First-principles data

According to rev-vdW-DF2, Li$_{2}$YZr (Fm$\bar{3}$m) has a DOS near E$_{F}$ (about ±0.2 eV) of 1.374 states/eV per atom and an average Fermi velocity of 2.272 10⁵ m/s.
According to r²SCAN, antiperovskite Cr$_{3}$NPt has a cell volume per atom of 11.0 Å³ per atom.
At the HSE level, FMgNSr (R3m) shows a formation energy of -1.73 eV per atom.
According to r²SCAN, Mg$_{5}$SrTe$_{6}$ (C2/m) (remark: without LO-TO splitting) has a highest Γ-point phonon frequency of 268 1/cm.
At the GGA-PBEsol level, V4CrMo3 (Fmmm) shows a cell volume per atom of 13.6 Å³ per atom.
At the PET-MAD-S 1.6+D3(BJ) (machine-learned potential) level, CdMgZnSSe2 (Cc) shows a S-wave velocity of the polycrystalline material of 2.155 km/s and a Debye temperature Θ$_{D}$ from the average sound velocity of 249.1 K.
At the HSE level, S$_{3}$Se$_{2}$Sn$_{6}$Te (Cm) shows a formation energy of -0.33 eV per atom.
At the MACE-MPA-0 (machine-learned potential) level, Au$_{8}$HfScZn$_{2}$ (P$\bar{1}$) (1.5 GPa) shows a cell volume per atom of 17.8 Å³ per atom.
According to RPA@r2SCAN, Mg$_{3}$NbO$_{8}$Sb (R3m) has an enthalpy of mixing ΔH$_{mix}$ from the R$\bar{3}$m end members Mg$_{3}$Sb$_{2}$O$_{8}$ and Mg$_{3}$Nb$_{2}$O$_{8}$ of -0.105 meV/atom.
At the HISS+SOC level, Mo$_{2}$S$_{2}$Se$_{4}$W (Cm) shows a calculated energy band gap of 1.50 eV.
At the GGA-PBEsol level, CCa$_{2}$Os$_{2}$Si$_{2}$ (C2/m) shows a cell volume per atom of 17.0 Å³ per atom.
According to MACE-MPA-0 (machine-learned potential), Au$_{4}$CdSc (F$\bar{4}$3m) has a polycrystalline longitudinal sound velocity of 3.118 km/s, a S-wave velocity of the polycrystalline material of 1.287 km/s and a Debye temperature Θ$_{D}$ from the average sound velocity of 160.5 K.
According to G0W0+BSE, GaCl3 (P-1) (at 3 GPa) has a binding energy E$_{bind}$ of the lowest momentum-direct exciton of 0.891 eV, an energy of the first bright exciton of 5.580 eV and a BSE refractive index at 589 nm of 1.897.
At the WC level, AcAg$_{2}$ScSe$_{4}$ (P2/m) shows a calculated energy band gap of 0.96 eV.
According to vdW-DF2, CoNiGeSi3 (R3m) (-0.8% uniaxial strain along [0001]) has a cell volume per atom of 14.8 Å³ per atom.
At the PET-MAD-S 1.6 (machine-learned potential) level, Al$_{2}$As$_{2}$BP (P3m1) (remark: without LO-TO splitting) shows a highest Γ-point phonon frequency of 654 1/cm.